Calculated properties

antifluorite dimagnesium germanide (111), 18.4 Å film by DFT-PBEsol -> γ_surf 0.65 J m⁻²
AcCl₃ (actinium(III) chloride) (P6₃/m), strontium incorporated on the actinium sublattice (Sr(Ac)), 25% Sr by r2SCAN+D3(BJ)-ATM -> net spin magnetization integrated over the cell 0.999 μ_B, max. atomic spin moment m_s 0.109 μ_B
Al4P3As (Pm), Zn substituting for Al (site 4 of 4), 12.5% Zn by DFT-r2SCAN -> calculated width of the largest electronic gap close to E_F 1.937 eV, calculated gap between the highest occupied and lowest unoccupied levels 0.000 eV
NbS2Cl2 (C2/m), sheet, 2 layers by PBE0@PBE -> conduction band minimum below the vacuum level 3.14 eV
Ca₃BN₃ (P4/mmm), oxygen incorporated on the nitrogen sublattice (O(N)) (5-fold site), 1 in 12 by DFT-PBE -> unit-cell parameter a 3.590 Å, c lattice constant 8.164 Å, mean shortest interatomic distance from the doping site 1.334 Å, relative change in volume per atom 0.996 %
GaInSSe (P3m1) by PBE+D3(BJ) -> unit-cell parameter a 3.811 Å, c lattice constant 16.04 Å, calculated density 4.865 g/cc, average nearest-neighbor distance 2.508 Å, mean interatomic distance between gallium and its 4 nearest neighbouring atoms 2.493 Å
LaAsO₃ (001) (P2₁/m), 12.1 Å film by DFT-PBEsol -> ionization potential (IP) 5.10 eV
ZrTiO₄ (zirconium titanate) (P2₁2₁2), (010) facet, 5.1 Å film by rigid-ion Morse (force field) -> γ_surf 1.83 J m⁻²